Simulation summary

We ran a mean-field microkinetic model on optB88-vdW//rev-vdW-DF2 (worse than guessing on published processes) on thermal ALD of W on W(110) using W(CO)6 and (CH3)3CNH2 (doses: 10 Pa for 2 s then 100 Pa for 10 s, with 5 s purges) (remark: this model missed its lab check; the model has no sink for the precursor's carbon, so any that stays limits growth; no growth of W, with solid WC favoured; that may be false, as this functional puts deposition too far uphill) and found that its net areal density of W atoms added per cycle at 200 °C is 0.00 atoms/nm², its net areal density of W atoms added per cycle at 300 °C is 0.00 atoms/nm² and its net areal density of W atoms added per cycle at 400 °C is 0.00 atoms/nm².